DFT results

crystal; case; method; remark; integrated absorption intensity A gained per cell, as for one IR line of equal height [km/mol]
Si(111):H with one H on every atop site; gain peak (mostly the Si-H stretch of SiH bonded to three Si) in the infrared difference spectrum (after less before, reacting groups only, field normal to the surface, 20 cm-1 line width) of the step Si-H* + MoO2Cl2 → Si-MoO2Cl* + HCl, 1.2 nm² cell; r2SCAN+rVV10; "not checked against measurements; this method's intensities are noisy on Si and Ge, and weak ones by twofold or more; the product may have lower forms"; 11
α-cristobalite SiO2(101) with 4.9 single silanols per nm²; "gain peak (mostly the O-H stretch of weakly hydrogen-bonded OH bonded to Si; the 4th highest in wavenumber of 4 such) in the infrared difference spectrum (after less before, reacting groups only, field normal to the surface, 20 cm-1 line width) of the step O-H* + MoOCl4 → O-MoOCl3* + HCl, 1.6 nm² cell"; r2SCAN+rVV10; "not checked against measurements; the product may have lower forms"; 120
β-Si3N4(0001) with surface densities of 6.0 nm⁻² for NH2 and 6.0 nm⁻² for NH; "gain peak (mostly the Mo-N stretch of N bonded to Mo and Si) in the infrared difference spectrum (after less before, reacting groups only, field normal to the surface, 20 cm-1 line width) of the step N-MoCl4* + NH3 → N-MoCl3(NH2)* + HCl (earlier: MoCl5 binds at N-H and loses Cl as HCl; one surface proton had also moved), 1.5 nm² cell"; r2SCAN+rVV10; "not checked against measurements; the product may have lower forms"; 230
bare Ru(0001); gain peak (mostly the symmetric N-H stretch of NH2 bonded to two Ru) in the infrared difference spectrum (after less before, reacting groups only, field normal to the surface, 20 cm-1 line width) of the step NH3 → NH2* + H* (NH3 dissociates at a bond to H), 1.0 nm² cell; r2SCAN+rVV10; "not checked against measurements; the product may have lower forms"; 1.8
2×1-reconstructed (100) face of germanium with each row consisting of identically oriented OH–Ge–Ge–H dimers; "gain peak (mostly the O-H stretch of weakly hydrogen-bonded OH bonded to Ge; the higher in wavenumber of 2 such) in the infrared difference spectrum (after less before, reacting groups only, field normal to the surface, 20 cm-1 line width) of the step O-H* + SiMe3(NMe2) → O-SiMe3* + HNMe2, 1.3 nm² cell"; r2SCAN+rVV10; "not checked against measurements; this method's intensities are noisy on Si and Ge, and weak ones by twofold or more; the product may have lower forms"; 8.8
(0001)-oriented α-Al2O3 with a hydroxylated surface (15.3 bridging OH sites/nm²); "gain peak (mostly the O-H stretch of weakly hydrogen-bonded OH bonded to two Al; the lower in wavenumber of 2 such) in the infrared difference spectrum (after less before, reacting groups only, field normal to the surface, 20 cm-1 line width) of the step O-H* + SiMe3(NMe2) → O-SiMe3* + HNMe2, 1.4 nm² cell"; r2SCAN+rVV10; "not checked against measurements; the product may have lower forms"; 34